DFT results

Cu2In (#15) by HSE12s -> frequency of the lowest Γ-point optical mode (negative values denote imaginary frequencies) 48.55 cm⁻¹
Pb2SnS2Te (#164), -1.2% uniaxial strain along [0001] by DFT-r2SCAN -> calculated band-gap energy 0.33 eV